Computed values

Formula & Symmetry & Case & Method & Result \\
\hline
Cu$_3$AuAg$_2$In$_4$Sn$_2$ & Fmm2 & - & r²SCAN & DOS within ~0.4 eV of E$_F$ 0.333 states/eV per atom; Au$_2$AgIn$_2$Sn–Cu$_2$AgIn$_2$Sn mixing energy (P-4m2 endmembers as reference) 1.919 meV atom⁻¹ \\
yttrium nickel nitride (Y$_2$NiN$_2$) & I4/mmm & - & HSE06 & DOS within ~0.4 eV of E$_F$ 0.065 states/eV per atom \\
RhPtNi2Ge2 & P4mm & Al substituting for Ge (next to 4 Ni, 4 Pt and 1 Rh), 12.5% Al & TPSS & DOS within ~0.4 eV of E$_F$ 0.554 states/eV per atom \\
intermetallic Sc$_2$Ni$_5$Cu$_5$ & Pmmm & - & optPBE-vdW & DOS within ~0.4 eV of E$_F$ 0.715 states/eV per atom \\
ZrNb5N6 & R32 & - & r²SCAN & DOS within ~0.4 eV of E$_F$ 0.283 states/eV per atom \\
lanthanum cobalt palladium carbide (La$_2$CoPdC) & P4/mmm & point defect Pd$_{\mathrm{Co}}^{×}$, 30-atom simulation cell & HSE06 & DOS within ~0.4 eV of E$_F$ 0.380 states/eV per atom \\
intermetallic Ta$_3$Mo & Immm & point defect V$_{\mathrm{Mo}}^{×}$, 36-atom simulation cell & HSE06 & DOS within ~0.4 eV of E$_F$ 0.773 states/eV per atom \\
intermetallic Ni$_3$Cu$_4$ & I4/mmm & point defect Ni$_{\mathrm{Cu}}^{×}$ (site 1 of 2), 35-atom simulation cell & PBEsol & DOS within ~0.4 eV of E$_F$ 1.022 states/eV per atom; electron spin polarization in an energy window around E$_F$ -25.78 %; largest local magnetic moment (spin contribution) 0.455 μB \\